Simulation summary

Compound, Space group, Method, Remark, Result
Cd₅HgS₄Se₂, C2, r2SCAN+D3(BJ), -, hole mass (harmonic mean over directions) 0.662 m_e; shear modulus (Hill average) 19.25 GPa; Young's modulus (Hill average) 44.55 GPa; highest zone-centre vibration of the computed cell 325.7 cm⁻¹; Poisson's ratio (Hill average) 0.157; longitudinal speed of sound in a polycrystal 2.707 km/s
KSrAs, F-43m, MS2, -, hole mass (harmonic mean over directions) 1.383 m_e
Ag₃Cl₄Cu, I-42m, GFN1-xTB (tight binding), doubtful, hole mass (harmonic mean over directions) 4.954 m_e
ordered Hf₀.₂₅Zr₀.₇₅I₂, R3m, rVV10, -, hole mass (harmonic mean over directions) 0.567 m_e; shear modulus (Hill average) 18.56 GPa; Young's modulus (Hill average) 46.60 GPa; elastic constant C11 86.68 GPa; elastic constant C12 17.88 GPa
Y2AlGaO6, P21/c, DFT-LDA, -, hole mass (harmonic mean over directions) 1.147 m_e
magnesium antimonate, P-31m, GGA-PBEsol, doubtful, hole mass (harmonic mean over directions) 3.059 m_e
CdSnTe₄Zn₂, I-4, r2SCAN+D3(BJ)-ATM, -, hole mass (harmonic mean over directions) 0.484 m_e
ordered Mg₀.₂Cd₀.₄Hg₀.₄Se, I-4m2, r2SCAN+rVV10+SOC, -, hole mass (harmonic mean over directions) 0.153 m_e
CsYSeTe, R3m, GGA-PBEsol, doubtful, hole mass (harmonic mean over directions) 0.423 m_e
AgAuCs₂S₄Ti, C222, r2SCAN meta-GGA, -, hole mass (harmonic mean over directions) 0.762 m_e; highest zone-centre vibration of the computed cell 403.7 cm⁻¹; energy of mixing from Cs2Ag2TiS4 and Cs2Au2TiS4 in the C222 structure 1.039 meV/atom
ordered Sn₀.₂Si₀.₈C, R3m, DFT-LDA, -, hole mass (harmonic mean over directions) 0.592 m_e
ordered Sc₀.₆In₀.₄N, I4/mmm, r2SCAN meta-GGA, -, hole mass (harmonic mean over directions) 0.542 m_e; shear modulus (Hill average) 132.0 GPa; Young's modulus (Hill average) 324.6 GPa; elastic constant C11 400.9 GPa; elastic constant C12 77.37 GPa